According to mBJ, ZrGeSi2O8 (Pm, monoclinic) has an electron effective mass of 0.87 m_0.